NiSbSn (R-3m), -1% isotropic strain within the (0001) plane by rSCAN -> electronic DOS in a window of about ±0.2 eV centered on the Fermi energy 0.498 states/eV per atom
BaNbF6 (Fm-3m) by GGA-PBEsol (remark: doubtful: the average over energy may be far from the value at the Fermi level itself, and can even change the other way) -> electronic DOS in a window of about ±0.2 eV centered on the Fermi energy 1.767 states/eV per atom
In2Al2NAs3 (Pmm2), ε_[001] = -2%, uniaxial by mBEEF -> electronic DOS in a window of about ±0.2 eV centered on the Fermi energy 0.021 states/eV per atom
TiTaNiAl5 (P4/mmm) by HSE12 -> electronic DOS in a window of about ±0.2 eV centered on the Fermi energy 0.307 states/eV per atom, spin polarisation near the Fermi level -36.30 %, maximum site-projected spin moment 1.256 Bohr magnetons
CrMn3Ni2 (Amm2), at 12 GPa by mBEEF -> electronic DOS in a window of about ±0.2 eV centered on the Fermi energy 1.195 states/eV per atom
Nb2IrAl5 (C2/m) by HSE06 hybrid DFT -> electronic DOS in a window of about ±0.2 eV centered on the Fermi energy 0.434 states/eV per atom, Voigt–Reuss–Hill shear modulus 50.03 GPa, isotropic Young's modulus in the Voigt–Reuss–Hill (VRH) scheme 135.6 GPa, Voigt-Reuss-Hill Poisson ratio ν_VRH 0.355, aggregate compressional wave velocity V_P 5.739 km/s, transverse elastic wave velocity in the polycrystal 2.722 km/s
La2Au3Al4Ge (P-4m2), ε_[100] = -2%, uniaxial by r²SCAN+SOC -> electronic DOS in a window of about ±0.2 eV centered on the Fermi energy 0.356 states/eV per atom, E_strain 2.962 meV atom⁻¹, uniaxial tensile stress (negative in compression) -2.299 GPa
Ba2Pd2Ag (C2/c) by DFT-LDA -> electronic DOS in a window of about ±0.2 eV centered on the Fermi energy 0.447 states/eV per atom
U2Hf (P6/mmm) by HSE03 -> electronic DOS in a window of about ±0.2 eV centered on the Fermi energy 1.133 states/eV per atom, Fermi-surface average of v_F 3.017 10⁵ m/s
Ti7AlN2 (Fm-3m) by BLYP -> electronic DOS in a window of about ±0.2 eV centered on the Fermi energy 1.071 states/eV per atom
Zr2Nb2B3 (C2/m), lattice fixed to that of Zr2Nb2C3 by HISS -> electronic DOS in a window of about ±0.2 eV centered on the Fermi energy 0.325 states/eV per atom
strontium copper oxychloride (I4/mmm), lattice fixed to that of Ca2CuO2Cl2 by WC -> electronic DOS in a window of about ±0.2 eV centered on the Fermi energy 0.112 states/eV per atom
Sr2Zn3GaSn4 (P-4m2) by r2SCAN meta-GGA (remark: doubtful) -> electronic DOS in a window of about ±0.2 eV centered on the Fermi energy 0.217 states/eV per atom
Ta2Nb7 (C2/m), at 6 GPa by HSE12s -> electronic DOS in a window of about ±0.2 eV centered on the Fermi energy 1.145 states/eV per atom
W5Al (C2/m) by SCAN -> electronic DOS in a window of about ±0.2 eV centered on the Fermi energy 0.500 states/eV per atom
Ti2ZnN (R-3m), +2.4% strain along [1-100], no Poisson relaxation by OFR2 -> electronic DOS in a window of about ±0.2 eV centered on the Fermi energy 0.633 states/eV per atom, Fermi-surface average of v_F 2.899 10⁵ m/s